DFT results

## Mo((CH3)3CN)2(N(CH3)2)2 adsorbed on Mo(110) precovered with 2.3 (CH3)3CN per nm², 1.75 nm² cell
RPBE//rev-vdW-DF2 results
remark: the same calculation in rev-vdW-DF2 missed its lab check on clean surfaces
adsorption energy (negative if bound): 3.62 eV
change in adsorption energy from the clean surface (positive if weaker): 4.05 eV